First-principles data

- beta-gallia [C2/m], oxygen divacancy, on the O site with 3 Ga neighbours at a mean 1.91 Å and the O site with 3 Ga neighbours at a mean 1.87 Å, net spin 1 μB at charge +1 and 0 μB at charge 0, in a metastable form at charge 0: DD-r²SCAN (remark: one charge is never the lowest (negative U); the host also self-traps holes; such values missed their lab check) vertical emission energy if radiative (hole capture at charge 0) 2.45 eV, vertical photoionization energy (hole release from charge +1) 5.32 eV
- m-hafnium dioxide, complex formed by an interstitial H atom and an interstitial F atom, net spin 1 μB at charge -1 and 0 μB at charge -2, in a metastable form at charge -1: hybrid DFT (HSE06) (remark: one charge is never the lowest (negative U); the pair isn't bound at some charges; the host also self-traps holes; such energies were too low in their lab check) vertical emission energy if radiative (hole capture at charge -2) 1.15 eV, vertical photoionization energy (hole release from charge -1) 4.88 eV